We ran r²SCAN+rVV10 on the reaction MoCl5 → MoCl4* + Cl* at a full inhibitor layer of aniline (bound by aniline → C6H6N* + ½ H2; 2.4 per nm²), less one molecule per cell, on clean Ta(110) (1.23 nm² of surface per supercell) and found that its Bader charge on the reacting Mo atom in the transition state is 0.85 e and its Bader charge on the reacting Cl atom in the transition state is -0.68 e.

When the reaction Mo(NtBu)2(NMe2)2 → Mo(NtBu)2(NMe2)* + NMe2* (Mo(NtBu)2(NMe2)2 = bis(tert-butylimido)bis(dimethylamido)molybdenum) at a full inhibitor layer of aniline (bound by aniline → C6H6N* + ½ H2; 2.7 per nm²), less one molecule per cell, on clean W(110) (1.48 nm² of surface per supercell) is calculated with r²SCAN+rVV10 (remark: an unconfirmed saddle), the Bader charge on the reacting Mo atom in the transition state is 1.90 e and the Bader charge on the reacting N atom in the transition state is -1.20 e.

We ran r²SCAN+rVV10 on the reaction Mo(NtBu)2(NMe2)* + H2 → MoH(NtBu)(NHtBu)(NMe2)* (with further changes of bonds) on amorphous TiO₂ slab with a surface OH density of 4.1 nm⁻² after a single ligand exchange between (NtBu)2(NMe2)2Mo and O-H* giving O-Mo(NtBu)2(NMe2)* and Me2NH (1.46 nm² of surface per supercell) (remark: one patch of a glass that a learned potential made; other bonds change too; the precursor's own reaction is doubtful) and found that its Bader charge on the reacting Mo atom in the transition state is 2.32 e and its Bader charge on the reacting N atom in the transition state is -1.11 e.

When the reaction MoOCl3* + H2 → MoHCl3(OH)* on amorphous MoO3 with 4.1 OH per nm² (a model of molybdenum's native oxide), carrying the product of MoOCl4 → MoOCl3* + Cl* (1.46 nm² cell) is calculated with r²SCAN+rVV10 (remark: one patch of a glass that a learned potential made; the precursor's own reaction is doubtful), the Bader charge on the reacting Mo atom in the transition state is 2.44 e and the Bader charge on the reacting O atom in the transition state is -0.78 e.

We ran r²SCAN+rVV10 on the reaction C3H9Si* → CH3* + C2H6Si* at a full inhibitor layer of chlorotrimethylsilane (bound by SiMe3Cl → SiC3H9* + Cl*; 2.0 per nm²) on clean Mo(110) (1.54 nm² of surface per supercell) and found that its Bader charge on the reacting Mo atom in the transition state is 0.19 e, its Bader charge on the reacting Si atom in the transition state is 1.48 e and its Bader charge on the reacting C atom in the transition state is -0.52 e.

We ran r²SCAN+rVV10 on the reaction MoCl5 → MoCl4* + Cl* at a full inhibitor layer of (dimethylamino)trimethylsilane (bound by SiMe3(NMe2) → SiC5H14N* + H*; 2.7 per nm²) on unpassivated (111)-oriented CoSi₂ with a terminal Si-Co-Si trilayer (1.10 nm² of surface per supercell) (remark: includes a rearrangement of the surface; other bonds change too; the inhibitors move aside, over an unknown barrier) and found that its Bader charge on the reacting Mo atom in the transition state is 1.70 e and its Bader charge on the reacting Cl atom in the transition state is -0.73 e.

We ran r²SCAN+rVV10 on the reaction MoO2(acac)* + H2 → MoHO2* + Hacac on Cu2O(100) with 5.6 bridging OH per nm² (a model of copper's native oxide), carrying the product of O-H* + MoO2(acac)2 → O-MoO2(acac)* + Hacac (1.43 nm² of surface per supercell) (remark: the precursor's own reaction is doubtful) and found that its Bader charge on the reacting Mo atom in the transition state is 2.57 e.

When the reaction MoCl5 → MoCl4* + Cl* on clean Ru(101̄0) (0.92 nm² of surface per supercell) is calculated with r²SCAN+rVV10 (remark: r2SCAN+rVV10's magnetism here may be an artefact), the Bader charge on the reacting Mo atom in the transition state is 1.34 e and the Bader charge on the reacting Cl atom in the transition state is -0.47 e.

When the reaction MoO2(acac)2 → MoO2(acac)* + acac* (MoO2(acac)2 = bis(acetylacetonato)dioxomolybdenum) on bare TiN(100) slab (1.78 nm² of surface per supercell) is calculated with r²SCAN+rVV10 (remark: the saddle may be that of another motion), the Bader charge on the reacting Mo atom in the transition state is 1.91 e.

When the reaction MoH2(C5H5)* + H2 → MoH3* + CpH on methylated amorphous SiO2 (a model of SiOCH), with 2.8 Si-CH3 and 1.4 OH per nm², carrying the product of O-H* + MoCp2H2 → O-MoH2(C5H5)* + CpH (1.45 nm² of surface per supercell) is calculated with r²SCAN+rVV10 (remark: an unconfirmed saddle; one patch of a glass that a learned potential made; the slab may have a lower form), the Bader charge on the reacting Mo atom in the transition state is 1.65 e.

When the reaction MoCl5 → MoCl4* + Cl* at a full inhibitor layer of butanethiol (bound by BuSH → C4H9S* + H*; 4.4 per nm²), less one molecule per cell, on clean NiSi(010) (Pnma setting, b the shortest axis) (1.13 nm² of surface per supercell) is calculated with r²SCAN+rVV10 (remark: an unconfirmed saddle; the reference layer relaxed to a lower form; the slab has a lower form), the Bader charge on the reacting Mo atom in the transition state is 1.68 e and the Bader charge on the reacting Cl atom in the transition state is -0.57 e.

We ran r²SCAN+rVV10 on the reaction MoOCl4 → MoCl4* + O* on bare NiAl(110) slab (0.92 nm² of surface per supercell) and found that its Bader charge on the reacting Mo atom in the transition state is 1.47 e and its Bader charge on the reacting O atom in the transition state is -1.56 e.